First-principles data

At the r2SCAN+rVV10 with independent particles and HSE06's gap, at long wavelengths level, AgGaHg₂Te₄ (space group I4̄2m) (gap: HSE06, wavelength: 589, thickness: 500) shows a long-wave refractive index by independent particles of 3.33 and a long-wave birefringence by independent particles of 0.021.
According to r²SCAN, Ge₇Na₂Rh₁₂ (space group P6̄) has a density of 9.18 g/cm³, an energy above competing phases of -8 meV/atom, a cohesive energy of 5.00 eV/atom and a states at Fermi level of 0.46 per eV per atom.
At the a search for surface states (r2SCAN) level, Pt4SeS3 (space group P-4m2) (face: (1 0 2), atoms: as cut) shows a computed part of the gap that surface states fill of 0.23 eV, a computed reach of filled surface states into the gap of 0.23 eV and a computed reach of empty surface states into the gap of 0.00 eV.
At the r²SCAN level, Ba(AsF6)(BF4) (space group Pnma) shows a computed least direct gap of 6.57 eV.
According to r2SCAN+rVV10, KSc₃Se₄ (space group P6₃/mmc) has a shear modulus of 35 GPa and a Young's modulus of 87 GPa.
According to r2SCAN+U, scaled to measurement, ilmenite-type MgO₃Sn has an energy of Mn²⁺'s emission from r2SCAN+U of 1.91 eV.
At the r2SCAN+rVV10 level, BiHgPt₂ (space group P6̄m2) shows a shear modulus of 32 GPa and a Young's modulus of 90 GPa.
According to r²SCAN, Ir₃NdSi₂ (space group Imma) has a density of 13.15 g/cm³, an energy above competing phases of -16 meV/atom and a states at Fermi level of 0.21 per eV per atom.
At the r2SCAN+rVV10 level, the (10-10) surface of CaGa5 (space group P6/mmm) shows a surface energy of 0.59 J/m².
At the r²SCAN level, Ge₅Ir₃Pr₂ (space group Ibam) shows a shear modulus of 66 GPa and a Young's modulus of 173 GPa.
According to r²SCAN, AsNi₆Si (space group P4/mmm) has a density of 8.78 g/cm³, an energy above competing phases of 35 meV/atom, a cohesive energy of 4.69 eV/atom and a states at Fermi level of 0.47 per eV per atom.
According to r²SCAN, Li7Pb2 (space group P-3m1) has a formation energy of -0.38 eV per atom.